DFT results

LDA + Landauer transport run on Mn impurity at the hcp Ru (11-22)[1-100] symmetric tilt GB, substituting for Ru, 4.23 solute atoms per nm² (remark: the same calculation in r2SCAN missed its lab check on pure metals' clean boundaries; the functionals differ widely on the added resistance; what a magnetic solute adds depends strongly on the functional; may not be converged) finished: AR_↑ = 0.868 fΩ m², spin-down specific resistance = 1.06 fΩ m²
r²SCAN run on In2O3 with an amorphous structure, In atom (bonded to 6 O; to 5 O without the defect; 3.31 Å from the defect) at an O vacancy holding one H (charge +1; as H on metal; the missing O was bonded to 3 In; nearest metals In at 1.6 Å, In at 2.2 Å, In at 2.4 Å, In at 3.1 Å and In at 3.8 Å) (remark: not checked against measurements; a learned potential made the glass; includes a lasting rearrangement of the glass; without the cell's charged background, about 0.2 eV higher per unit of positive charge; with the core hole its sign may differ) finished: initial-state In 1s core-level binding energy shift relative to the In average in the defect-free film = 0.12 eV, initial-state ΔBE(In 1s) vs. the same atom without the defect = 0.03 eV
r2SCAN+rVV10//rev-vdW-DF2 run on reaction AlCpCl* → Al(Cp)* + Cl* on Al/Co-terminated CoAl(110) (remark: this method puts whole depositions too far uphill; the slab's lower magnetic state isn't used) finished: reaction energy with each species adsorbed separately = 0.43 eV
r²SCAN run on amorphous In-Ga-Zn oxide (In:Ga:Zn = 5:1:6), O atom (bonded to 1 In, 1 Ga and 1 Zn; to 2 In, 1 Ga and 1 Zn without the defect; 2.18 Å from the defect) at interstitial H (charge -1; as a hydroxyl; nearest metals Zn at 2.4 Å, In at 2.6 Å, In at 2.8 Å, In at 2.9 Å and In at 3.1 Å) (remark: not checked against measurements; a learned potential made the glass; metals trap two of the electrons, and in HSE06 such forms are almost never as stable as charge +1; includes a lasting rearrangement of the glass; without the cell's charged background, about 0.2 eV higher per unit of positive charge; with the core hole its sign may differ) finished: initial-state O 1s core-level binding energy shift relative to the O average in the defect-free film = 0.20 eV, initial-state ΔBE(O 1s) vs. the same atom without the defect = -0.44 eV
ωB97M-V/SMD//B3LYP-D4 run on intermediate in the aqueous cleavage of the Si-N bond of Si(OH)3-NHSiH3 (a cluster model of silicon nitride) by H3PO4 with H3O⁺, 3 further explicit waters, etchant at 1 mol/L, its parts already together, associative path; at this point: adduct finished: Si–N(leaving group) Wiberg bond index = 0.42, q_IAO(central Si) = 1.86 e, IAO charge on the leaving N = -0.94 e
optB88-vdW on rev-vdW-DF2 geometries run on unmodified copper (100), ordered monolayer of the phosphonic acid C10H6F17O3P (R-PO(OH)2 → RPO3H* + ½ H2, R = 1H,1H,2H,2H-perfluorodecyl), 2.63 molecules per nm², 1 per cell (remark: this kind of calculation missed its lab check; such changes were mostly too negative; noisy by about 0.05 eV) finished: work function change upon coating = 0.31 eV
r2SCAN+rVV10//PBE0-D3(BJ) run on gas-phase reaction WBr5 → WBr4 + Br (remark: not checked against measurements; spin-orbit coupling is treated only roughly) finished: molar enthalpy of reaction at 298 K = 212.5 kJ/mol
harmonic transition-state theory on optB88-vdW//rev-vdW-DF2 run on reaction MoO2(acac)2* + O* → MoO2(CH3C(O)CHC(CH2)O)(acac)* + OH* on Mo(111), acac: acetylacetonate (remark: the same calculation in rev-vdW-DF2 missed its lab check on barriers) finished: log10 of the site-normalized forward rate constant in s⁻¹ at unit coverages, 200 °C = 5.8, log10 of the site-normalized forward rate constant in s⁻¹ at unit coverages, 300 °C = 7.0, log10 of the site-normalized forward rate constant in s⁻¹ at unit coverages, 400 °C = 7.9, log10 of the reverse reaction rate per site in s⁻¹ at unit coverages and 300 °C = 1.6
PBEsol (partly with r2SCAN force constants) + T-matrix and Boltzmann transport run on zincite (zinc monoxide), zinc-site arsenic (As_Zn), charge +1, no free-carrier scattering, 1e20 defects/cm³, averaged over directions (remark: the same calculation in r2SCAN missed its lab check on dopants that give free carriers; the defect's scattering is probably a little low; rough, as an atom is too loosely held to be harmonic; rough, as it relaxed to another structure than r2SCAN's; that move may be an artifact of one k-point) finished: lattice thermal conductivity at room temperature with a boundary scattering length of 20 nm = 7.89 W/m-K, lattice thermal conductivity at room temperature with a boundary scattering length of 100 nm = 12.3 W/m-K, lattice thermal conductivity at room temperature with a boundary scattering length of 1000 nm = 15.3 W/m-K
DLPNO-CCSD(T)/CBS//B3LYP-D4 plus ωB97M-V/SMD solvation run on breaking of the W-O bond in a cluster model of WO3, WO2(OH)-OWO2OH, on reaction with HF in the aqueous phase, 3 further explicit waters, etchant at 1 mol/L, a path on which the metal first binds the new group (remark: this method missed its lab check; the metal has fewer neighbors than in many solids, so may react far more easily than its film; the metal may hold too few waters; ωB97M-V's barriers on metals are below measured ones; forms with a further bridge, which can be much lower, were left out) finished: ΔG‡ at 25 °C (maximum rise in G from the reactants or any prior minimum) = 59.3 kJ/mol, log10 of the reaction rate per bond in 1/s from the Eyring equation at 25 °C with 1 M etchant = 2.4
harmonic transition-state theory on rev-vdW-DF2 run on surface step N(CH3)2* + N2H4* → HN(CH3)2* + NH2NH* on the Hf/N-terminated (100) face of HfN (remark: this method missed its lab check on barriers; the program warned about an electronic state; a lower minimum lies just before the saddle) finished: log10 of the site-normalized forward rate constant in s⁻¹ at unit coverages, 200 °C = 13.0, log10 of the site-normalized forward rate constant in s⁻¹ at unit coverages, 300 °C = 13.1, log10 of the site-normalized forward rate constant in s⁻¹ at unit coverages, 400 °C = 13.1
binary-encounter-Bethe (BEB) theory on Hartree-Fock orbitals with an ωB97M-V threshold run on gaseous AsH, name: arsenic monohydride (remark: not checked against measurements) finished: peak electron-impact total ionization cross section (TICS) = 4.82 Å², E(σ_max) for electron-impact ionization = 52 eV
transition-state theory on r2SCAN+rVV10 run on clean AlAs(110), reaction Te (adatom) + As (top layer) → Te (top layer) + As (adatom) (an adatom's exchange into the top layer), 1.36 nm² cell (remark: not checked against measurements; a spin crossing wasn't calculated; its electronic state is in doubt) finished: log10 k (k in s⁻¹) at 400 °C = 4.2, log10 k (k in s⁻¹) at 550 °C = 5.7, log10 k (k in s⁻¹) at 700 °C = 6.8
RPBE on rescaled r2SCAN geometries run on dipalladium silicide (Pd2Si) in P-62m, no. 189, free-standing 0.45 nm diameter [0001] nanowire, 4 atoms per repeat, as Pd2Si2 (remark: this method missed its lab check on elements' work functions; partly reconstructed from the ideal cut; counted from a Fermi level inside its gap) finished: work function Φ = 4.03 eV
r2SCAN-D4//ωB97X-D3(BJ) run on gas-phase dissociative electron attachment e⁻ + tBu-dad → (CH3)3CNCHCHNC(CH2)(CH3)2⁻ (rearranged) + H, parent molecule: 1,4-di-tert-butyl-1,4-diazabutadiene (remark: not checked against measurements) finished: thermochemical onset at 0 K = 2.46 eV
HSE run on cubic boron monoarsenide, arsenic-site silicon (Si_As), in its lowest form at each charge (remark: not checked against measurements) finished: elastic dipole P at charge -1, Fermi level at the valence band maximum, with Pij = P δij (positive for expansion of the host) = -1.8 eV